DFT results

formula, symmetry, experiment, functional, formation energy [eV per atom]
Ti₃GeC₂, No. 194, -, vdW-DF3-opt2, -0.93
Sc3CrO6, R-3, -, GGA-PBEsol, -3.23
CaC2-type lutetium dicarbide, -, formation enthalpy = -117 kJ/mol (298 K), GGA-PBE, -0.15
Co₄Nb₂O₉, No. 165, -, BLYP, -1.72
1T-vanadium diselenide, No. 164, -, LAK, -0.73
FeAl, Pm-3m, formation enthalpy = -50 kJ/mol (B2), BEEF-vdW, -0.30
chalcopyrite silver aluminum selenide, No. 122, -, PBE+D3, -0.55
spinel sodium tungstate, -, "formation enthalpy = -1544.7 kJ/mol, or -2.2872 eV/atom (single crystal, 298.15 K, solution calorimetry)", PBE0, -2.17
Na2CdSnS4, C2, -, MS2, -0.86
strontium hexaboride (SrB₆), No. 221, formation enthalpy = -50.4 kcal/mol (298 K), revPBE+D3, -0.47
orthorhombic potassium cyanide, No. 59, "KCN (Fm-3m): formation enthalpy = -26.9 kcal/mol, or -0.3888 eV/atom (298 K)", vdW-DF2, -0.55
thallium arsenic selenide (Tl₃AsSe₃), No. 160, -, revPBE+D3, -0.29